Simulation summary

PBEsol gives neutral Ga on the Al site (site 3 of 5) in GaAl5P6 (P1) (48-atom cell) a mean outward shift of the defect site's first shell of neighbours of -0.004 Å and a largest shift of a host atom of 0.005 Å. PBE predicts that neutral Al on the Ga site (site 3 of 3) in Ga3Al2Sb5 (Cm) (30-atom cell) has a mean outward shift of the defect site's first shell of neighbours of 0.004 Å and a largest shift of a host atom of 0.004 Å. PBE predicts that neutral La on the Au site in LaAu2Si2 (I4/mmm) (25-atom cell) has a mean outward shift of the defect site's first shell of neighbours of 0.243 Å and a largest shift of a host atom of 0.243 Å. PBEsol predicts that a neutral Hg-site vacancy (next to 3 Se and 1 Te) in Cd2Hg2Se3Te (Pm) (32-atom cell) has a mean outward shift of the defect site's first shell of neighbours of -0.270 Å and a largest shift of a host atom of 0.479 Å. LDA gives a neutral Mo-site vacancy in TaWMoP3 (P3m1) (24-atom cell) a mean outward shift of the defect site's first shell of neighbours of -0.080 Å and a largest shift of a host atom of 0.087 Å. PBEsol gives a neutral Cd-site vacancy in Cd3HgSe4 (P-43m) (32-atom cell) a mean outward shift of the defect site's first shell of neighbours of -0.261 Å and a largest shift of a host atom of 0.262 Å. PBEsol gives a neutral Sc-site vacancy (site 1 of 2) in Sc3InN4 (I4/mmm) (32-atom cell) a mean outward shift of the defect site's first shell of neighbours of 0.136 Å and a largest shift of a host atom of 0.171 Å. PBEsol gives neutral Ge on the Si site in Sn2SiGeC4 (P-4m2) (32-atom cell) a mean outward shift of the defect site's first shell of neighbours of 0.075 Å and a largest shift of a host atom of 0.076 Å. r2SCAN predicts that a neutral Ti-site vacancy in B27-TiB (32-atom cell) has a mean outward shift of the defect site's first shell of neighbours of 0.027 Å and a largest shift of a host atom of 0.091 Å. PBEsol predicts that a neutral Si-on-Ge antisite (site 2 of 5) in SnSi4Ge5 (Imm2) (30-atom cell) has a mean outward shift of the defect site's first shell of neighbours of -0.039 Å and a largest shift of a host atom of 0.040 Å. PBEsol predicts that a neutral In-on-Mg antisite (next to 2 In and 10 Mg) in Mg5In (P-62m) (36-atom cell) has a mean outward shift of the defect site's first shell of neighbours of 0.007 Å and a largest shift of a host atom of 0.066 Å. r2SCAN predicts that a neutral N-site vacancy (site 6 of 6) in InAl5N6 (Cm) (36-atom cell) has a mean outward shift of the defect site's first shell of neighbours of -0.031 Å and a largest shift of a host atom of 0.434 Å. r2SCAN predicts that a neutral N-site vacancy (next to 5 Sc and 1 Y) in YSc4N5 (C2/m) (30-atom cell) has a mean outward shift of the defect site's first shell of neighbours of 0.083 Å and a largest shift of a host atom of 0.099 Å. PBE predicts that neutral Br on the Li site in NaCl-type LiBr (54-atom cell) has a mean outward shift of the defect site's first shell of neighbours of 0.230 Å and a largest shift of a host atom of 0.454 Å. PBEsol gives a neutral Pd-site vacancy (site 2 of 2) in Pd3Cu (I4/mmm) (32-atom cell) a mean outward shift of the defect site's first shell of neighbours of -0.041 Å and a largest shift of a host atom of 0.059 Å. PBE predicts that a neutral Si-site vacancy (next to 2 Ge and 2 Si) in GeSi2 (C2/m) (36-atom cell) has a mean outward shift of the defect site's first shell of neighbours of -0.180 Å and a largest shift of a host atom of 0.220 Å.